ordered RbAlSe$_{1.5}$S$_{0.5}$ (space group Pm) by DFT-LDA -> volume 31 Å3/atom
Nb$_2$Fe$_3$Pt$_3$ (space group Pmmm) by MACE-MPA-0 (machine-learned potential) -> VRH shear modulus G 100.6 GPa, VRH Young's modulus 261.7 GPa, Poisson's ratio from the Hill-averaged bulk and shear moduli 0.300, aggregate compressional wave velocity V$_P$ 5.098 km s⁻¹, v$_t$ (polycrystal) 2.724 km s⁻¹, Θ$_D$ (elastic) 372.7 K
KCu$_3$V$_4$O$_{12}$ (space group R$\bar{3}$) by r2SCAN meta-GGA -> maximum local spin moment 0.820 μB
Ba$_2$SrSn$_2$O$_7$ (space group I4/mmm), at 5 GPa by HSE06 hybrid DFT (remark: doubtful) -> harmonic average of the effective mass of holes over crystal directions 2.386 m_0
HfTi3SiC2 (space group Cmcm) by MACE-MPA-0 (machine-learned potential) -> volume 13 Å3/atom
ScIn$_3$C$_3$ (space group P6$_3$/mmc) by r2SCAN meta-GGA -> volume 15 Å3/atom
SnPb$_4$Se$_5$ (space group R$\bar{3}$m), +1.2% uniaxial strain along [1-100] by GGA-PBEsol -> strain-induced change in total energy 0.619 meV per atom, uniaxial stress (tension positive) 0.641 GPa
ordered Sn$_{0.5}$Ge$_{0.5}$ (space group P6$_3$/mmc) by GGA-PBEsol (remark: doubtful: it relaxed to a cell whose proportions differ from the given one's by over 8%) -> E$_f$ 0.1 eV/atom
Ni3Se4 (space group R-3m) by PBEsol+DMFT -> max. long-lived d moment (PM state) 0.068 μB, maximum instantaneous local moment of a d shell 1.085 μB, mass enhancement factor 1.216
Mg12Zn2In3Ga (space group P-6) by HSE06 hybrid DFT -> theoretical energy gap 0.0 eV
Pt2AuTe6 (space group P-31m) by r2SCAN meta-GGA -> volume 26 Å3/atom
K2MgCoH6 (space group P-3m1), at 10 GPa by r2SCAN meta-GGA -> density of states N(E) averaged over approximately E$_F$ ± 0.2 eV 0.288 states/eV per atom